When substitutional P on the Se site in a freestanding puckered SnSe monolayer is calculated with r²SCAN+rVV10 (remark: depends on the cell's size; a lower bound, as the guest's own compounds aren't counted; not checked against measurements), the E_form (neutral), Sn-rich, P from black P is 1.03 eV and the E_form (neutral), Se-rich, P from black P is 1.68 eV.

When a vacancy of W beside O on Se's site in free-standing monolayer 2H-WSe2 is calculated with rev-vdW-DF2 (remark: not checked against measurements), the formation energy when neutral (from O2 gas, bcc W and solid Se) is 2.98 eV.

When H adsorbed on free-standing monolayer 1T-PtS2 is calculated with rev-vdW-DF2 (remark: not checked against measurements), the neutral defect formation energy referenced to H2 gas is 0.83 eV.

We ran DFT-HSE06 on an adatom of Li on free-standing monolayer 2H-MoTe2 (remark: not checked against measurements) and found that its formation energy for charge state q = 0, with μ_Li from body-centered cubic Li is 0.05 eV.

We ran r²SCAN+rVV10 on 2% biaxially tensile-strained free-standing ML 2H-MoS2 containing one O_S defect (remark: not checked against measurements) and found that its formation energy in the neutral charge state with gas-phase O2 and α-S as references is -1.07 eV.

We ran DFT-HSE06 on the C adatom defect in free-standing monolayer h-BN (remark: not checked against measurements) and found that its formation energy when neutral (from graphite) is 6.80 eV.

We ran DFT-HSE06 on interstitial Ga inside the layer of free-standing monolayer GaS (remark: the same atoms are lower as another defect; not checked against measurements) and found that its neutral defect formation energy relative to bulk Ga is 3.52 eV, its formation energy of the neutral defect under Ga-rich conditions is 3.52 eV and its formation energy of the neutral defect under S-rich conditions is 5.07 eV.

When Ta on Pt's site in free-standing monolayer 1T-PtSe2 is calculated with r²SCAN+rVV10 (remark: not checked against measurements), the formation energy when neutral (from bcc Ta and fcc Pt) is -0.57 eV.

When Ta_Zr defect in a free-standing 1T-ZrS2 monolayer is calculated with DFT-HSE06 (remark: not checked against measurements), the formation energy when neutral (from bcc Ta and hcp Zr) is 2.34 eV.

We ran rev-vdW-DF2 on H_ad–Nb_Mo complex, free-standing 2H-phase MoSe2 single layer (remark: the same atoms are lower as another defect; a lower bound, as the guest's own compounds aren't counted; not checked against measurements) and found that its E_f(X⁰) under Mo-rich conditions (μ_Nb from bulk bcc Nb, μ_H from gas-phase H2) is 0.10 eV and its E_f(X⁰) under Se-rich conditions (μ_Nb from bulk bcc Nb, μ_H from gas-phase H2) is -1.74 eV.

We ran r²SCAN+rVV10 on a single oxygen atom adsorbed on a suspended GaTe monolayer (remark: the same atoms are lower as another defect; not checked against measurements) and found that its neutral defect formation energy referenced to O2 gas is -0.72 eV.

We ran r²SCAN+rVV10 on Sb_In point defect in suspended monolayer InSe (remark: not checked against measurements) and found that its E_f (q = 0) vs. solid Sb and solid In is 2.22 eV.

We ran r²SCAN+rVV10 on Ti on P's site in free-standing monolayer phosphorene (remark: not checked against measurements) and found that its formation energy when neutral (from hcp Ti and black P) is 0.03 eV and its formation energy when neutral (with P from the monolayer itself and the rest from the elements) is 0.12 eV.

We ran DFT-HSE06 on an adatom of Cl on free-standing puckered monolayer GeS (remark: not checked against measurements) and found that its neutral defect formation energy referenced to Cl2 gas is -0.53 eV.

We ran r²SCAN+rVV10 on the Cl_Zr substitutional defect in freestanding single-layer β-ZrNCl (remark: the same atoms are lower as another defect; not checked against measurements) and found that its formation energy when neutral (from Cl2 gas and hcp Zr) is 11.31 eV.

When free-standing 1T-HfS2 monolayer with an Hf interstitial inside the layer is calculated with r²SCAN+rVV10 (remark: depends on the cell's size; a carrier spreads over the cell; the same atoms are lower as another defect; not checked against measurements), the neutral-defect formation energy with μ_Hf from hcp Hf is 2.17 eV, the formation energy of the neutral defect under Hf-rich conditions is 2.17 eV and the formation energy of the neutral defect under S-rich conditions is 7.37 eV.